Simulation summary

formula  functional  remark  result
gas-phase reaction V(OEt)4 + NH3 → V(NH2)(OEt)3 + EtOH  PBE0-D3(BJ)  not checked against measurements; the barrier from the reactants' complex may be much higher  enthalpy of activation at 298 K (one step, relative to separated reactants) 48.8 kJ/mol; activation entropy at 298 K and 1 bar for a single step, relative to separated reactants -171 J/(mol K)
gas-phase formation of WO(SiH₃)F₃ and HF from WOF₄ and SiH₄ by silylation  PBE0-D3(BJ)//ωB97X-D3(BJ) (ωB97X-V for some structures)  not checked against measurements  Δ‡H at 298 K (singlet PES, referenced to separated reactants) 173.9 kJ/mol